Computed values

formula; symmetry; method; volume [Å³ per atom]
GaAl; P3m1; r²SCAN; 16.8
DyPaO4; R-3m; r²SCAN; 13.0